First-principles data

We ran HSE06 on Hf_Al–H_i in theta-Al2O3 (charge +1, spin 1/2, on the Al site with 6 O at a mean 1.93 Å, about Cs symmetry, nucleus: Al with 6 O at 1.82 to 2.02 Å, 4.09 Å from the atom with the most spin, mean of 2 alike) (remark: this charge is never the stable one) and found that its ²⁷Al quadrupolar coupling constant is -4.57 MHz, its electric field gradient asymmetry parameter is 0.23, its net unpaired spin inside the atomic Voronoi polyhedron is 0.009 electrons, its l = 0 projected spin population in the atom's PAW sphere is 0.005 electrons, its atomic p spin population ρp (PAW sphere) is 0.004 electrons and its d-orbital spin population in the atom's PAW sphere is 0.001 electrons.